Crystal & Space group & Case & Functional & Remark & Result \\
\hline
Ba2TaSnO6 & P4/mmm & H substituting for O (next to 2 Ta), 8.33% H & DFT (PBE) & - & density of states within about 0.4 eV of the Fermi level 0.140 states/eV per atom \\
ZrTa$_{2}$C$_{3}$ & P$\bar{3}$m1, trigonal & - & DFT (PBEsol) & - & density of states within about 0.4 eV of the Fermi level 0.292 states/eV per atom \\
Sr$_{2}$Y$_{2}$CP$_{2}$ & P$\bar{6}$m2, hexagonal & neutral vacant yttrium site (3-fold site), 28-atom simulation cell & AM05 & - & density of states within about 0.4 eV of the Fermi level 0.362 states/eV per atom \\
Cd$_{3}$GeS$_{4}$ & R3m, rhombohedral & - & DFT (PBE) & doubtful & density of states within about 0.4 eV of the Fermi level 0.085 states/eV per atom \\
B9GeAl2Sb12 & P3m1 & middle pair & DFT (PBEsol) & doubtful: the cells may differ in a second way, such as a distortion that only some of them made, so their differences needn't come from the stated change & density of states within about 0.4 eV of the Fermi level 0.172 states/eV per atom; interaction energy of the pair (negative for attraction) -1.139 eV \\
Hf$_{4}$CN$_{3}$ & Pm$\bar{3}$m, cubic & - & SCAN & - & density of states within about 0.4 eV of the Fermi level 0.244 states/eV per atom; energy of mixing from HfN and HfC in the Fm-3m structure -51.73 meV/atom \\
LaFeSi & P4/nmm, tetragonal & neutral iron self-interstitial, 24-atom simulation cell & DFT (r2SCAN) & - & density of states within about 0.4 eV of the Fermi level 0.779 states/eV per atom \\
Au$_{2}$CuSn$_{3}$ & P6$_{3}$/mcm, hexagonal & silver on the copper site, 16.7% Ag substitution & PW91 & - & density of states within about 0.4 eV of the Fermi level 0.399 states/eV per atom \\
rock-salt TiN & Fm-3m & B substituting for N, 1 in 16 & rSCAN & - & density of states within about 0.4 eV of the Fermi level 0.398 states/eV per atom \\
SnSi$_{2}$Ge$_{3}$ & P3m1, trigonal & - & RPBE & - & density of states within about 0.4 eV of the Fermi level 0.077 states/eV per atom \\
AuP2I & Pmma & - & DFT (r2SCAN) & - & density of states within about 0.4 eV of the Fermi level 0.476 states/eV per atom \\
YCuZn$_{2}$ & Fm$\bar{3}$m, cubic & - & rSCAN & - & density of states within about 0.4 eV of the Fermi level 0.347 states/eV per atom \\
NbMoS$_{2}$Se$_{2}$ & - & free-standing 2D crystal & WC & doubtful & density of states within about 0.4 eV of the Fermi level 0.502 states/eV per atom \\
HfZr$_{5}$N$_{6}$ & P$\bar{6}$m2, hexagonal & neutral vacant nitrogen site (site 2 of 3), 36-atom simulation cell & DFT (PBE) & - & density of states within about 0.4 eV of the Fermi level 0.301 states/eV per atom \\
PtAsCu6 & Fm-3m & Pd substituting for Pt, 1 in 4 & DFT (PBEsol) & - & density of states within about 0.4 eV of the Fermi level 0.338 states/eV per atom \\
Pd$_{2}$Cd$_{3}$HgAl$_{2}$ & Pm, monoclinic & - & DFT (r2SCAN) & - & density of states within about 0.4 eV of the Fermi level 0.308 states/eV per atom \\